Simulation summary

RPBE//r2SCAN+rVV10 run on am-SiO2 with 4.1 F per nm² of surface, etch step (*O)3SiF + Cl(g) → (*O)2SiClF + *O• (Cl• breaking the Si-O back bond, from the Si side), initial bond lengths at one Si site: Si–F 1.56 Å, Si–O 1.61, 1.62, 1.63 Å, cell area 1.45 nm² (remark: not checked against measurements; one patch of a glass that a learned potential made; one site of one small amorphous model; the surface is metastable, as it has a lower form; without the halogen atom's spin-orbit coupling) finished: energy of adsorption before the reaction step (negative if bound) = 0.26 eV, reaction energy relative to the separated reactants = 0.57 eV, product energy relative to the isolated reactants, at the most favourable site found = -0.08 eV